Calculated properties

Q: What does r²SCAN ΔSCF on r²SCAN+rVV10 geometries give for a surface P atom (bonded to 3 In, and to Si of the adsorbate; 0.4 Å below the adsorbate-free surface's top heavy atom) beside reacted Si2Cl6 (split into Cl5Si2 (on P) and Cl (on In)) on pristine InP (110) facet (coverage 0.68 per nm²) (remark: its lab check passed, but had no case like this; other products may be lower)?
A: The core-level P 2p3/2 binding energy (from the vacuum level of the adsorbate-free surface, calibrated to one measured line) is 133.92 eV, the core-level P 2p3/2 binding-energy shift (relative to the substrate's own line) is 0.60 eV, the initial-state part of the P 2p3/2 shift (relative to the substrate's own line) is 0.24 eV and the final-state (screening) part of the P 2p3/2 shift (relative to the substrate's own line) is 0.36 eV.